Simulation summary

| Crystal | Symmetry | System | Theory | Remark | Result | observed |
|---|---|---|---|---|---|---|
| Sn2Hg2Ba (40-1) | C2/m | - | r2SCAN | - | vacuum work function 3.49 eV | - |
| RhBiSe | P213 | - | AMSET without the carriers' screening of phonons (r2SCAN's bands fitted to HSE06's, with spin-orbit coupling) | - | AMSET thermopower at 600 K for 10¹⁹ cm⁻³ hole doping 396 uV/K; 1/τ_POP (holes, pure crystal, 600 K) 26.1 per ps; ratio of POP to total scattering rate for holes in the pristine crystal at T = 600 K 85 %; hole conductivity σ_p from AMSET (10¹⁹ holes/cm³, 600 K) 196 S/cm | - |
| Ru3Sr2O10 | C2 | - | r2SCAN | - | maximum local moment m_max 1.45 μB; saturation magnetic polarisation J_s 0.00 T; energetic preference for ferromagnetism over the lowest-lying alternative ordering -107 meV per magnetic atom | - |
| Ga4NiMg | Cmcm | start: r²SCAN | G₀W₀@r2SCAN | - | G0W0 quasiparticle lifetime of electrons 2 eV above the Fermi level 14.8 fs; electron IMFP at 2 eV (G0W0) 12.6 nm; quasihole lifetime at 2 eV from one-shot GW 9.2 fs; hole λ_inel (2 eV, G₀W₀) 1.8 nm; electron IMFP at 5 eV (G0W0) 2.88 nm | - |
| CaTiF5 | C2/c | - | HSE06, on the structure from r2SCAN+U, of the electrons alone, at long wavelengths | - | n_max − n_min 0.025; refraction index 1.445 | - |
| chalcopyrite magnesium germanium arsenide | - | - | r2SCAN+rVV10 | - | largest principal value of the r2SCAN BTE lattice thermal conductivity tensor at 300 K 15.96 W/m·K | - |
| ErZrMn4Si4 | P4/mmm | - | r2SCAN | - | shear modulus 93 GPa; Young's modulus 230 GPa | - |
| La4Cu | I4/m | - | r2SCAN | - | maximum local moment m_max 0.10 μB; saturation magnetic polarisation J_s 0.00 T; absolute spin polarisation at the Fermi level 0.00 %; energetic preference for ferromagnetism over the lowest-lying alternative ordering -15 meV per magnetic atom | - |
| InScS3 | Fddd | - | r2SCAN+rVV10 | - | formation energy per atom -1.43 eV per atom | - |
| BiLi3S3 | R-3 | - | HSE06 | - | theoretical bandgap 3.16 eV | - |
| Sr2Si5N8 | Pmn21 | - | r2SCAN+rVV10 | - | theoretical smallest direct band-gap energy E_g,dir 3.70 eV | optical gap = 4.4 eV (approximate, reflection spectrum) |
| caesium dichloroiodide | R-3m | - | HSE06 | - | theoretical bandgap 3.20 eV | - |
| Nb2Pd | I4/mmm | (105) surface | r2SCAN | - | vacuum work function 3.96 eV | - |
| ZnYPO | R-3m | - | AMSET (on HSE06's bands) | - | electron mobility (μ_e) in the PD 103.1 cm² V⁻¹ s⁻¹; photodiode hole mobility μ_h 65.2 cm² V⁻¹ s⁻¹ | - |
| Cu2SmSi2 | I4/mmm | wavelength: 633, thickness: 10 | r2SCAN | - | minimum plasma energy over polarizations 5.20 eV; ratio of the second-largest to the largest principal plasma energy 0.97; 633 nm reflectivity 53 %; Q_LSP (−ε′/ε″) at 633 nm 0.00; lightness in CIE L*a*b* colour space 75; a* value 4 | - |
| SnTi3O8 | P2/m | - | HSE06 | - | formation energy per atom -2.79 eV per atom | - |
| Nb3Pd | Pm-3n | - | r2SCAN, for the best-conducting or the mean polarisation | above a zero of ε1 at 0.31 eV that is too damped to count | energy of the lowest-lying plasmon mode for the most conducting or the mean polarization 9.98 eV | - |
| thoreaulite (Ta2SnO6) | - | - | HSE06 | - | formation energy per atom -2.58 eV per atom | - |
| calcium monophosphide | P-62m | temperature: 300, mass of: P, mass: 121.8 | Boltzmann equation in r2SCAN, with P's mass set to 121.8 | - | share of κ_lat due to interband phonon tunnelling at 300 K (r2SCAN, Boltzmann equation, mass substitution on one element) 4.58 %; four-phonon contribution to the total scattering rate of heat-carrying phonons at 300 K with one element's mass modified (BTE, r2SCAN) 4.4 %; phonon mean free path at 50% cumulative lattice thermal conductivity at 300 K (BTE, r2SCAN, one element's mass changed) 67.4 nm; κ_L along a at 300 K (BTE, r2SCAN, one element's mass modified) 5.28 W/m·K; κ_L along b at 300 K (r2SCAN, phonon BTE, modified mass for one element) 5.28 W/m·K; lattice thermal conductivity along the c axis at 300 K (BTE, r2SCAN, one element's mass modified) 5.01 W/m·K | - |
| Cs2Mg2Te3 | C2/m | gap: HSE06, wavelength: 589, thickness: 500 | r2SCAN with spin-orbit coupling, by independent particles and with the shift to HSE06's gap | - | difference in optical absorption threshold between polarizations including spin-orbit interaction 0.40 eV; α_SOC(589 nm) 0 per μm; solar cell efficiency limit η_max at 500 nm absorber thickness including spin-orbit interaction 6.5 %; independent-particle electronic dielectric constant ε_∞ with SOC 4.64 | - |
| Bi3Se2S2 | C2/m | - | r2SCAN | - | volume per atom 30.1 Å3/atom | - |
| Ag3RbCs2P2 (0001) | R-3m | - | r2SCAN+rVV10 | may be polar | γ_surf 0.45 J m⁻² | - |
| NbTa4Ge3 | I4/mcm | - | r2SCAN | - | formation energy per atom -0.42 eV per atom | - |
| BiRbS2 | R-3m | - | HSE06 | - | theoretical smallest direct band-gap energy E_g,dir 2.46 eV | - |
| LiBa4CuO10C2 | I-42m | - | a photodiode's simulation (drift-diffusion, with HSE06's gap and AMSET on r2SCAN's bands) | - | photodiode 3 dB bandwidth 0.16 GHz; η × f_3dB 0.06 GHz; photocurrent density at saturation 60.3 A/cm²; quantum efficiency at a wavelength of 355 nm 34 % | - |
| AgGa5Se4S4 | P-42m | - | r2SCAN+rVV10 | - | volume per atom 23.0 Å3/atom | - |
| AuTc5Zr6 | Immm | - | r2SCAN | - | shear modulus 73 GPa; Young's modulus 191 GPa | - |
| GaInAg2Se4 (101) | I-4 | - | r2SCAN+rVV10 | - | γ_surf 0.47 J m⁻² | - |
| AgCu2O10S2 | P-1 | - | r2SCAN+U | - | theoretical smallest direct band-gap energy E_g,dir 0.83 eV | - |
| InSiS3 | R-3 | - | optB86b-vdW | - | calculated density 3.65 g/cm^3; energy above the lowest-energy combination of other phases -1 meV atom⁻¹ | - |
| LaAu8Bi3 | R3m | - | r2SCAN | - | bulk modulus B_0 104 GPa | - |
| ScSbTe | Pnma | gap: HSE06, wavelength: 589, thickness: 500 | an independent-particle absorption spectrum (r2SCAN, shifted to HSE06's gap) | - | theoretical blueshift of the optical absorption onset from the electronic band gap 0.57 eV; refractive index at a wavelength of 589 nm 4.91; 589 nm birefringence 0.453 | - |